formula	symmetry	case	method	result
monoclinic Ta<sub>3</sub>CN<sub>2</sub>	C2/m	-1% strain applied along the [100] axis	r2SCAN meta-GGA	lattice parameter a 9.981 Å; b 4.383 Å; lattice parameter c 6.318 Å; mass per unit volume 14.87 g/cm3; mean NN distance 2.174 Å; shortest Ta nearest-neighbour distance 2.150 Å
orthorhombic WMoAsP	Pmm2	-	DFT (PBE)	lattice parameter a 3.290 Å; b 13.19 Å; lattice parameter c 5.711 Å; mass per unit volume 10.34 g/cm3; mean NN distance 2.499 Å; shortest W nearest-neighbour distance 2.463 Å
rhombohedral MgZnGe<sub>2</sub>O<sub>6</sub>	R3	6 GPa	r2SCAN meta-GGA	lattice parameter a 4.919 Å; lattice parameter c 13.63 Å; mass per unit volume 5.773 g/cm3; mean NN distance 1.882 Å; mean Ge-site bond distance (CN = 6) 1.895 Å
rhombohedral TiSiC<sub>2</sub>	R3m	+0.75% equibiaxial strain in (0001)	DFT (PBEsol)	lattice parameter a 3.193 Å; lattice parameter c 15.93 Å; mass per unit volume 3.541 g/cm3; mean NN distance 1.932 Å; shortest Si nearest-neighbour distance 1.901 Å; largest Si–ligand distance in the first coordination shell 1.931 Å